Compound; Space group; Functional; Mass density [g/cm^3]; Mean nearest-neighbour distance [Å]; Lattice parameter a [Å]; Unit-cell parameter b [Å]; Cell length c [Å]; Mean nearest-neighbour distance of Se [Å]
SnSeCNF; Pnma, #62; r2SCAN+rVV10; 3.950; 1.719; 7.709; 4.308; 12.29; 1.775